Relaxed structures from a DFT study of cleavage through a sheet of Pt on Ir sites in the (111) plane of Ir (Fm-3m); 3.91 Pt per nm² or 1 per 4 primitive cells of the plane, neutral cell, cut between atomic planes 2.22 Å apart

They can include metastable forms, forms that only their symmetry keeps from distorting, and reference structures, such as a clean host or a free molecule. Many lattices were held, and may come from another functional. Learned potentials proposed many of the starting structures, and made any amorphous part.

A slab (27 Ir and 1 Pt atoms), relaxed in r2SCAN with the first 4 atoms held:
28
Lattice="5.4355 0 0 2.7177 4.7073 0 0 0 25.8" pbc="T T F"
Ir 1.359 0.784 12.907
Ir 4.077 0.784 12.907
Ir 2.718 3.138 12.907
Ir 5.436 3.138 12.907
Ir 1.359 0.784 6.307
Ir 4.077 0.784 6.306
Ir 2.718 3.138 6.306
Ir 5.436 3.138 6.306
Ir 2.718 1.569 8.464
Ir 5.436 1.569 8.464
Ir 4.077 3.922 8.464
Ir 6.795 3.922 8.467
Ir 0 0 10.678
Ir 2.718 0 10.678
Ir 1.359 2.354 10.678
Ir 4.077 2.353 10.676
Ir 2.717 1.568 15.135
Ir 5.437 1.568 15.135
Ir 4.077 3.924 15.135
Ir 6.795 3.922 15.141
Ir 4.077 2.353 17.346
Ir 6.795 2.358 17.331
Ir 5.44 4.705 17.331
Ir 8.15 4.705 17.331
Ir 4.077 0.786 19.507
Ir 2.72 3.137 19.507
Ir 5.434 3.137 19.507
Pt 1.359 0.784 19.627

A periodic cell of the crystal with a sheet of the guest (Ir27Pt), relaxed in r2SCAN:
{"group": "R-3m", "cell": {"a": 5.435, "c": 46.756}, "sites": [["Ir", "6c", 0, 0, 0.1429], ["Ir", "6c", 0, 0, 0.2858], ["Ir", "6c", 0, 0, 0.4285], ["Ir", "9e", 0, 0.5, 0], ["Ir", "18h", 0, 0.5, 0.5713], ["Ir", "18h", 0, 0.5, 0.1429], ["Ir", "18h", 0.0021, 0.501, 0.2852], ["Pt", "3a", 0, 0, 0]]}
